Simulation summary

Cr1 Mg24 O32 V3 Zn4 (Fmmm); r2SCAN+U; modulus of rigidity: 111 GPa; E-modulus: 273 GPa
Ta2IrAl3 (P63/mmc); r2SCAN meta-GGA; signed spin polarisation of the current (majority +, minority −): 0.00 %; ħω_p (minimum over directions): 2.86 eV; maximum plasma frequency over all directions: 3.96 eV; resistivity scaling figure of merit ρ_0 × λ: 17.4 10⁻¹⁶ Ω m²; ρ × λ (best axis): 12.8 10⁻¹⁶ Ω m²; worst-axis ρλ product: 21.1 10⁻¹⁶ Ω m²
As4 Cd1 La2 (P21); r2SCAN meta-GGA; mean atomic volume: 25.9 A^3/atom
Pt3Sn4Se4 (P1); r2SCAN meta-GGA; heat of formation: -0.59 eV per atom
quadruple perovskite BiMn7O12 (C2/m); HSE06 hybrid DFT; mean atomic volume: 10.4 A^3/atom
Al1 Ca1 Li1 N2 (P21/c); r2SCAN meta-GGA; computed energy band gap: 3.27 eV
Cs4 F12 Pb2 Sb1 Tl1 (R-3); HSE06 hybrid DFT; magnetic moment: 0.00 μB per atom
Li5BiMgSn5O16 (C2221); r2SCAN meta-GGA; mean atomic volume: 11.9 A^3/atom
In1 N1 Pd2 Zr3 (Fd-3m); DFT (PBEsol); heat of formation: -1.06 eV per atom
copper aluminum ditelluride (CuAlTe2) (Pna21); r2SCAN meta-GGA; theoretical density: 5.24 g cm⁻³; energy above the lowest-energy combination of other phases: 8 meV atom⁻¹; energy of cohesion: 3.42 eV per atom [measured: CuAlTe2 (chalcopyrite, I-42d): density 5.47 g/cm³ (298 K)]
Be1 Mg1 Te2 (I-42d), (103) surface; r2SCAN meta-GGA; γ_surf: 0.49 J m⁻²
Fe1 Ge1 Mg5 O8 (Immm); HSE06 hybrid DFT; heat of formation: -2.44 eV per atom
Hf3 Rh4 Si4 (Immm); r2SCAN meta-GGA; bulk modulus K: 206 GPa
ScSBr (R3m); HSE06+D3; magnetic moment: 0.00 μB per atom
yttrium orthoaluminate (YAlO3) (P63cm); r2SCAN meta-GGA; theoretical density: 4.67 g cm⁻³; energy above the lowest-energy combination of other phases: 97 meV atom⁻¹; energy of cohesion: 6.79 eV per atom [measured: YAlO3 (orthorhombic, Pnma): density 5.35 g/cm³ (single crystal, undoped)]
hermannroseite (CaCu(PO4)(OH)), (101) surface; r2SCAN meta-GGA; γ_surf: 0.82 J m⁻²
MgCd3Te4 (Pmn21); r2SCAN meta-GGA; magnetic moment: 0.00 μB per atom
Z phase (CrNbN); DFT (PBEsol); E_surf for the lowest-energy termination of the most easily formed face: 1.19 J m⁻²; work function of the most stable termination of the lowest-energy surface: 2.75 eV
Ge1 Sc1 V1 (P4/nmm); r2SCAN meta-GGA; heat of formation: -0.69 eV per atom
Ni4Cu2Be3Si3 (P63/mmc); r2SCAN meta-GGA; theoretical density: 6.10 g cm⁻³; energy above the lowest-energy combination of other phases: 107 meV atom⁻¹; energy of cohesion: 4.60 eV per atom; DOS at the Fermi level: 0.26 per eV per atom
Ir1 Si1 Sn2 (P21/c); r2SCAN meta-GGA; mean atomic volume: 20.4 A^3/atom
Pt1 Rh1 Sb2 (P-3m1), (10-10) surface, slab: large; RPBE; DFT (RPBE) adsorption energy for H*: -0.05 eV; DFT (RPBE) adsorption energy for S*: -0.01 eV; RPBE adsorption energy difference E_ads(H) − E_ads(S): -0.04 eV
Sb14 Te3 (P-3m1), (0001) surface; r2SCAN+D4; γ_surf: 0.14 J m⁻²
ordered GaSb0.125As0.875 (R3m); r2SCAN meta-GGA; computed energy band gap: 0.00 eV
Ba3 In1 Ir2 O12 Sc1 Sr3 (R32); r2SCAN meta-GGA; mean atomic volume: 14.8 A^3/atom
tetragonal zircon bismuth vanadate (I41/amd); r2SCAN meta-GGA; magnetic moment: 0.00 μB per atom
Co1 Hf1 Sn1 (F-43m); r2SCAN meta-GGA; maximum magnetic moment on an individual atom: 1.02 Bohr magnetons; μ_0M_s: 0.00 T; Fermi-level spin polarization magnitude: 0.00 %; min(E_non-FM) − E_FM: -16 meV per magnetic atom
Cs2HfTe3 (Cmcm); r2SCAN+rVV10; heat of formation: -1.23 eV per atom
Ge1 O7 V2 (P-421m), (001) surface; r2SCAN meta-GGA; γ_surf: 0.08 J m⁻²
O26 P6 Sr10 (P-3); r2SCAN meta-GGA; bulk modulus K: 83 GPa
FeNi2Pd3 (Cmmm), (131) surface; r2SCAN meta-GGA; γ_surf: 1.71 J m⁻²
β-indium sulfide, (001) surface; r2SCAN meta-GGA; γ_surf: 0.25 J m⁻²